First-principles data

Crystal & Space group & Case & Method & Remark & Result \\
\hline
gaseous FeCp(NH2) & - & name: amido(cyclopentadienyl)iron & PBE0-D3(BJ)//ωB97X-D3(BJ) & not checked against measurements & vertical IE 7.37 eV; EA_v 0.28 eV; adiabatic EA 0.41 eV; E(neutral) − E(anion) at the anion's equilibrium geometry 0.53 eV \\
the reaction OH* → H* + O* on Rh(111) precovered with 7.9 O per nm² & - & 1.01 nm² cell & optB88-vdW//rev-vdW-DF2 & the same calculation in rev-vdW-DF2 missed its lab check on clean surfaces' barriers; the layer rearranges into a higher form than its reference, and a lower one may exist; the search may have missed a lower arrangement of the layer & activation energy from the adsorbed reactant 1.52 eV; reverse activation barrier from the separately adsorbed products 1.09 eV; coverage-induced shift of the transition-state energy from its clean-surface value, both relative to the gas phase 1.25 eV \\
gaseous SeCl3 & - & name: selenium trichloride & ωB97X-D3(BJ) & - & Hirshfeld charge of the selenium atom 0.37 e; lowest Hirshfeld (stockholder) charge at any one chlorine centre -0.17 e; most positive Hirshfeld charge on a single Cl atom -0.02 e; Hirshfeld atomic spin population of selenium 0.48; lowest Hirshfeld spin population on a single Cl atom 0.05; highest Cl Hirshfeld spin population 0.23 \\
cubic Ir & Fm-3m & fluorine interstitial defect (F(i)), F absorbed from F2 gas into its preferred site, coordinated to 4 Ir & PBEsol on rescaled r²SCAN geometries & not checked against measurements & dissolution energy neglecting zero-point vibrations 4.61 eV; zero-point-corrected dissolution energy (zero-point term from r²SCAN) 4.67 eV \\
low-density amorphous structure of InGaZnO4 at 5.24 grams per cubic centimetre & - & O atom (neighbours Ga at 1.84 Å (which has 4 O), Zn at 1.92 Å (4 O), In at 2.33 Å (4 O); 3.23 Å from the defect) at an O vacancy (charge +1; the missing O was bonded to 1 In, 1 Ga and 2 Zn; nearest metals In at 1.9 Å, Zn at 2.3 Å, Zn at 2.4 Å, Ga at 2.7 Å and Zn at 3.6 Å) & HSE06 on r²SCAN geometries & a learned potential made the glass; this form is never the stable one in HSE06 & integrated s spin density within the atom's PAW sphere 0.007 electrons; spin-up minus spin-down p occupancy of the atom's PAW sphere 0.063 electrons \\
the aqueous cleavage of the Mo-O bond of MoO2(OH)-OMoO2OH (a cluster model of MoO3) by F⁻ & - & 3 further explicit waters, etchant at 1 mol/L, a path on which the metal first binds the new group & PBE0-D3(BJ)/SMD//B3LYP-D4 & this method missed its lab check; the vibrations don't confirm a saddle; includes the metal's uptake of water; the metal may hold too few waters; forms with a further bridge, which can be much lower, were left out & ΔG‡(TS2) with respect to the separated reactants for Mo–O bond scission at 25 °C -17.2 kJ mol⁻¹ \\
an isolated pair of neutral Cl and Co atoms & - & lowest electronic state found, classical scattering by the repulsive part of the potential, by centre-of-mass energy & scalar-relativistic CCSD(T) & not checked against measurements & cross section for momentum transfer at an energy of 100 eV 2.93 Å²; cross section for momentum transfer at an energy of 300 eV 1.77 Å²; cross section for momentum transfer at an energy of 1000 eV 0.935 Å²; cross section for momentum transfer at an energy of 3000 eV 0.441 Å² \\
wurtzite BeO & P63mc & diffusion of interstitial carbon, path: the lowest for long-range travel, charge -2 & r²SCAN & a rival form or path lies close; it may have changed its form; not checked against measurements & migration barrier Em (ε_biaxial = +2%, (001) plane) 1.210 eV \\